Calculated properties

B7CNb4 (P-6m2) by DFT-PBEsol => bulk modulus 288 GPa
Al5CuY3 (P-62m), (10-10) face, 18.1 Å film by DFT (LDA) => density of states within about 0.2 eV of the Fermi level 0.448 states/eV per atom
SrPt3Ga2 (P6/mmm), neutral H interstitial, 36-atom cell by DFT (r2SCAN) => density of states within about 0.4 eV of the Fermi level 0.272 states/eV per atom
SnTi3, film, in (110) orientation,, about 10 Å thick by DFT-PBEsol => lattice constant a 4.692 Å, lattice constant b 5.921 Å, mean distance to the nearest neighbour 2.700 Å, height between the outermost atoms 8.540 Å
IrLaPtSi2 (P4/nmm) by PET-OMAD-S (machine-learned potential) => elastic constant C44 78.97 GPa, Poisson's ratio (Hill average) 0.303, longitudinal speed of sound in a polycrystal 4.753 km/s, transverse speed of sound in a polycrystal 2.527 km/s, elastic Debye temperature 323.8 K
Ni5GeSi (P4/mmm), Sn substituting for Ge, 1 in 4 by r2SCAN+SOC => density of states within about 0.4 eV of the Fermi level 0.440 states/eV per atom
Ba2CoNZn (P4/mmm), magnesium substituting for zinc (Mg_Zn), 1 in 6 by DFT (r2SCAN) => density of states within about 0.4 eV of the Fermi level 0.595 states/eV per atom
As2Ga2In3Sb3 (I-4m2), (100) face, 8.7 Å film by r2SCAN+rVV10 => electron affinity 4.13 eV
Au2RhSc (P4/mmm), hafnium substituting for scandium (Hf_Sc), 1 in 8 by SevenNet-0 (machine-learned potential) => substitution energy 0.13 eV
Al7Cu3Ni4 (Amm2), cadmium substituting for copper (Cd_Cu) (site 2 of 3), 16.7% Cd by hybrid DFT (HSE06) => density of states within about 0.4 eV of the Fermi level 0.207 states/eV per atom
DyFO (R-3m) by WC => net magnetic moment 1.67 μB per atom
Ca3CuN2O (P4/mmm), (110) face, 4.9 Å film by r2SCAN+rVV10 => work function 3.28 eV
CdPb3S4 (Imm2) by HSE12+SOC => calculated smallest direct gap 1.637 eV, hole mass (harmonic mean over directions) 0.260 m_e
Al2GaIn3P6 (Cm) by DFT (LDA) => calculated widest gap near the Fermi level 1.254 eV, calculated gap between filled and empty levels 1.254 eV
A15 SnV3 (Pm-3n), rhodium substituting for tin (Rh_Sn), 12.5% Rh by SCAN+rVV10 => density of states within about 0.4 eV of the Fermi level 1.153 states/eV per atom
Al3Rh2Ti, film, in (110) orientation,, about 8 Å thick (on the ordered crystal's own axes), with Cu for the outermost Al by DFT-PBEsol => mean distance to the nearest neighbour 2.502 Å, height between the outermost atoms 6.290 Å, distance from a replaced site to the nearest atom of the rest of the film 2.555 Å
Zr6NO (P-31c), B substituting for O, 1 in 4 by r2SCAN+D3(BJ)-ATM => substitution energy 5.62 eV
Au3Pd4Sn2 (C2/m), (010) face, 8.3 Å film by HISS => work function 4.72 eV
Ti5VC2N4 (Cm), W substituting for Ti (site 4 of 5), 1 in 15 by DFT-PBEsol => substitution energy 3.41 eV
Ag5Al7Cu2 (P-6m2), silicon substituting for aluminum (Si_Al) (site 1 of 4), 14.3% Si by hybrid DFT (HSE06) (remark: doubtful: the cells may differ in a second way, such as a distortion that only some of them made, so their differences needn't come from the stated change) => density of states within about 0.4 eV of the Fermi level 0.224 states/eV per atom
D03-ordered AlFe3, calcium substituting for iron (Ca_Fe) (next to 4 Al and 4 Fe), 1 in 24 by DFT (LDA) (remark: doubtful: it includes the strain energy of another functional's geometry) => substitution energy 3.26 eV
Al2Cu2IrNiTi2 (P-4m2), zinc substituting for copper (Zn_Cu) (site 1 of 2), 1 in 8 by GAM (remark: doubtful: it includes the strain energy of another functional's geometry) => substitution energy 0.09 eV
Pt4Rh3Ru2 (C2/m), (001) face, 11.6 Å film by DFT-PBEsol => surface energy 2.25 J/m²
Sc4BBrCl4 (C2/m), (010) surface, 3.6 Å film by PET-OMAD-S (machine-learned potential) => surface energy 0.82 J/m²